Computed values

Compound & Space group & System & Functional & Remark & Result \\
\hline
Cd$_3$O$_2$Cl$_2$(001) slab & P2$_1$/c, No. 14 & 14.9 Å thin film & DFT-LDA & - & ionization energy 6.4 eV \\
AgCu2Al & Pmmn & - & r2SCAN-L & doubtful: it includes the strain energy of another functional's geometry & formation energy -0.1 eV per atom \\
ordered Mg$_{0.5}$Cd$_{0.5}$Te & C2/m, No. 12 & - & HSE & doubtful: the average over energy may be far from the value at the Fermi level itself, and can even change the other way & density of states within about 0.4 eV of the Fermi energy 0.181 states/eV per atom \\
MgAg2Cu & Fm-3m & (110) surface, 4.4 Å film & SOGGA & doubtful & density of states within about 0.2 eV of the Fermi energy 0.410 states/eV per atom \\
Sr3MgCd3La & I4/mmm & - & GGA-PBEsol & - & formation energy -0.3 eV per atom \\
ZrS2Br2 & P-1 & - & MGGAC & - & theoretical VBM–CBM gap 1.8 eV \\
Ba$_2$CdBi$_2$ intermetallic & Cmc2$_1$, No. 36 & (100) facet, 10.0 Å thin film & vdW-DF3-opt2 & - & conduction band minimum below the vacuum level 3.5 eV \\
NiAl$_{12}$ intermetallic & Im$\bar{3}$, No. 204 & neutral $\mathrm{Al_{Ni}}$ defect, 52-atom simulation cell, Ni-rich chemical potentials & r²SCAN & - & defect formation enthalpy ΔH$_f$ 1.6 eV \\
Ba$_2$SrPd intermetallic & Immm, No. 71 & - & GGA-PBEsol & - & average volume per atom 45 Å³/atom \\
TiSn$_3$S$_6$Te$_2$ & P3m1, No. 156 & neutral $\mathrm{V_{S}}$ defect (site 5 of 6), 36-atom simulation cell, with respect to the elemental phases & r2SCAN+D3(BJ) & - & defect formation enthalpy ΔH$_f$ 1.9 eV \\
silver nickel gallium fluoride AgNi$_2$GaF$_8$ & Cmmm, No. 65 & - & HISS & - & magnetic moment 0.3 μB/atom \\
sodium cadmium indium sulfide NaCd$_2$InS$_4$ & I$\bar{4}$2m, No. 121 & (100) facet, 6.0 Å thin film & HSE & - & theoretical VBM–CBM gap 2.5 eV \\